DFT results

When wurtzite CdTe (P63mc) is calculated with r2SCAN+rVV10, the formation energy is -0.51 eV/atom. When CdTe (ZnS type, F-43m) is measured, the formation enthalpy is -24.33 kcal/mol (298 K).

We ran r2SCANh on Ag₈Al₇SbO₁₆ (P1) and found that its magnetic moment is 0.00 μB/atom.

We ran optB86b-vdW on InAsSe (Pnma) and found that its density is 5.58 g/cm³ and its energy above competing phases is 37 meV/atom.

We ran r²SCAN on Tb₂NiRh₂ (Cmce) and found that its density is 10.27 g/cm³, its energy above competing phases is 47 meV/atom and its states at Fermi level is 0.50 per eV per atom.

When AlC₃NS₂Cl₅ (P1̄) is calculated with r2SCAN+rVV10, the formation energy is -0.62 eV/atom.

When Ba₃HfTa₄O₁₅ (Pc) is calculated with r2SCAN+rVV10 (remark: or more), the hole mass in the heaviest direction is 50 mₑ.

We ran r²SCAN on Sm₂Mn₁₂P₇ (P6̄) and found that its energy of the cheapest swap of two unlike atoms is 2.48 eV.

We ran r²SCAN on MgTi₁₂Ni₄Al₈C₄ (F4̄3m) (non-spin-polarized) and found that its density is 4.78 g/cm³, its cohesive energy is 5.27 eV/atom and its states at Fermi level is 0.698 per eV per atom.

When Zr₂CH (P3m1) (non-spin-polarized) is calculated with r²SCAN, the volume is 13.3 Å³/atom.

When CaBe2P2 (P-3m1) is calculated with HSE06, the calculated least direct gap is 2.18 eV.

When ScMoN₂ (R3̄m) is calculated with r²SCAN, the bulk modulus is 256 GPa.

When a neutral Sc vacancy in Sc₄GeSe₃ (Pm3̄m) (at the Sc-rich extreme) is calculated with r2SCAN+rVV10, the formation energy is 0.81 eV.

We ran HSE06+D3 on LiPN₂ (I4̄2d) and found that its calculated least direct gap is 5.97 eV, its density is 3.07 g/cm³ and its energy above competing phases is -227 meV/atom.

We ran r2SCAN+rVV10 on zinc-blende GaSb and found that its binding energy of a hydrogen-like donor is 1.5 meV, its orbital radius of a hydrogen-like donor is 294.3 Å and its static permittivity that screens a point charge is 16.3.

When ZrFeP (Pnma) is calculated with r²SCAN, the volume is 14.6 Å³/atom.

We ran r²SCAN on N in an interstitial position in SrRh₂B₂ (Fddd) and found that its binding energy of one added N atom is 0.42 eV, its volume that one added N atom takes up is 6.9 Å³ and its change of the cell's net moment with one N atom added is 0.00 μB.

We ran HSE06 on Lu11Y12PdO24(O2)12 (Cm) and found that its calculated band gap is 2.21 eV.

When Hg3BeTe4 (P-43m) is calculated with r2SCAN+rVV10 (remark: no self-trapped carrier was found), the hole self-trapping energy is 0.00 eV.

When Cs₂Te₄O₉ (I4̄2d) is calculated with r²SCAN, the density is 5.08 g/cm³, the energy above competing phases is -28 meV/atom and the cohesive energy is 3.73 eV/atom.

We ran r²SCAN on the (10-10) surface of V3C (P6322) and found that its surface energy is 2.98 J/m2.

When the (001) surface plane of stannite Cu₂CdSiTe₄ (I4̄2m) is calculated with r²SCAN, the surface energy is 0.31 J/m2.

When Sc₃SnB (Pm3̄m) (species: CH4) is calculated with r²SCAN, the energy given off on taking up CH4 is 5.43 eV per molecule and the mass that the first step takes up as CH4 is 1.5 %.

We ran r²SCAN on a neutral Pb vacancy in PbGeO₃ (R3̄) (at the Pb-rich extreme) and found that its formation energy is 4.88 eV.

When CuIn₈(PF₆)₇F₆ (P1) is calculated with r²SCAN, the shear modulus is 4 GPa and the Young's modulus is 10 GPa.